Simulation summary

Q: What does r²SCAN+rVV10 give for the (010) surface of Hg5Cd12GeSe6S12 in Cm?
A: The surface energy is 0.35 J/m².

Q: What does r²SCAN+rVV10 give for the (01-15) facet of Ge3 Te4 in R-3m, No. 166?
A: The surface energy is 0.36 J/m².

Q: What does r2SCAN give for the (211) facet of double perovskite Ba2InSbO6?
A: The surface energy is 1.44 J/m².

Task: estimate the r2SCAN result for the (102) facet of Co2 Lu1 P2 in I4/mmm, No. 139.
Answer: surface energy 1.67 J/m²

Task: estimate the r2SCAN result for the (110) facet of Ga1 Sb3 Zr2 in P-4m2, No. 115.
Answer: surface energy 1.06 J/m²

Task: estimate the r2SCAN result for the (0001) facet of N2 Ni1 Se2 Zr2 in R-3m, No. 166 (remark: may be polar).
Answer: surface energy 1.82 J/m²

Task: estimate the r2SCAN result for the (10-11) facet of N3 Pt1 W2 in P-6m2, No. 187.
Answer: surface energy 2.45 J/m²

Q: What does r²SCAN+U give for the (11-20) facet of wurtzite MnO in P63mc, No. 186?
A: The surface energy is 1.14 J/m².